{"formula": "orthorhombic silicon dioxide", "sg": "Fddd", "case": "ISPIN = 1", "xc": "r2SCAN", "formation energy per atom [eV/atom]": -2.9, "experimental value": "SiO2 (cristobalite): formation enthalpy -909.5 kJ/mol (298 K, marked uncertain)"}
{"formula": "majindeite (Mo3Mg2O8)", "xc": "r2SCAN+U", "formation energy per atom [eV/atom]": -2.3}
{"formula": "tetragonal ZnSi6P2", "sg": "I4_1/amd", "xc": "r2SCAN", "formation energy per atom [eV/atom]": -0.1}
{"formula": "monoclinic Ti2CuO5", "sg": "C2/c", "xc": "r2SCAN+U", "formation energy per atom [eV/atom]": -2.6}
{"formula": "tetragonal ZnBeNi2", "sg": "P4/mmm", "xc": "r2SCAN", "formation energy per atom [eV/atom]": -0.3}
{"formula": "Sr3PbO4", "sg": "Pm-3m", "xc": "r2SCAN", "formation energy per atom [eV/atom]": -2.5}
{"formula": "Co2PdSn4", "sg": "R-3m", "xc": "PBEsol", "formation energy per atom [eV/atom]": -0.2}
{"formula": "Zn4Al13O22(NO2)2F", "sg": "P-1", "xc": "r2SCAN+rVV10", "formation energy per atom [eV/atom]": -2.7}
{"formula": "Ta2Os3IrZn2", "sg": "P-4m2", "xc": "r2SCAN", "formation energy per atom [eV/atom]": -0.3}
{"formula": "hexagonal MoWTe4", "sg": "P-6m2", "xc": "HSE06", "formation energy per atom [eV/atom]": -0.2}
{"formula": "orthorhombic Ni2YLaO7", "sg": "Imma", "xc": "r2SCAN+U", "formation energy per atom [eV/atom]": -2.1}
{"formula": "Na3BO3", "sg": "P63/m", "xc": "r2SCAN", "formation energy per atom [eV/atom]": -2.1}
{"formula": "monoclinic Ti4ScN5", "sg": "C2/m", "xc": "r2SCAN", "formation energy per atom [eV/atom]": -2.0}
{"formula": "orthorhombic Hf3Zn3LuF21", "sg": "Cmc2_1", "xc": "PBE0", "formation energy per atom [eV/atom]": -3.5}
{"formula": "tetragonal GeSiC2", "sg": "P-4m2", "xc": "r2SCAN", "formation energy per atom [eV/atom]": 0.1}
{"formula": "Ba(IO3)2·H2O", "sg": "P-1", "xc": "r2SCAN", "formation energy per atom [eV/atom]": -1.1, "experimental value": "Ba(IO3)2(H2O) (monoclinic, C2/c): formation enthalpy -1337 kJ/mol (298 K)"}
{"formula": "hexagonal GaCo6MgGe5", "sg": "P-6m2", "xc": "r2SCAN", "formation energy per atom [eV/atom]": -0.1}
{"formula": "pilsenite (Bi4Te3)", "xc": "r2SCAN+D4", "formation energy per atom [eV/atom]": 0.0}
{"formula": "orthorhombic ZnDyCsTe3", "sg": "Cmcm", "xc": "r2SCAN+rVV10", "formation energy per atom [eV/atom]": -1.3}
{"formula": "tetragonal AlIn3S6", "sg": "I4_1/amd", "xc": "r2SCAN", "formation energy per atom [eV/atom]": -0.9}
{"formula": "rhombohedral nickel(II) tellurite", "sg": "R-3", "xc": "r2SCAN+U", "formation energy per atom [eV/atom]": -1.2}
{"formula": "rhombohedral YSm5N4", "sg": "R-3m", "xc": "r2SCAN", "formation energy per atom [eV/atom]": -1.4}
{"formula": "NaCoRh2O5", "sg": "Cmcm", "xc": "r2SCAN+U", "formation energy per atom [eV/atom]": -1.2}
{"formula": "trigonal Ta3Ti2Mg4N9", "sg": "P-3m1", "xc": "r2SCAN", "formation energy per atom [eV/atom]": -1.4}